Calculations on Ba₈Ag₂AsP [C2/m] with AM05 (remark: doubtful: it includes the strain energy of another functional's geometry) yield an energy of mixing from Ba4AgP and Ba4AgAs in the P2/m structure of 0.226 meV/atom.